Within PET-OMAD-S (machine-learned potential), ordered Si$_{0.5}$Ge$_{2.5}$N$_4$ (No. 6) (+1.6% uniaxial strain along [010]) is found to have a V/N of 12 Å³/atom.

Within DFT-PBEsol, ordered In$_{0.5}$Al$_{0.5}$As$_{0.5}$Sb$_{0.5}$ (No. 6) is found to have a V/N of 29 Å³/atom.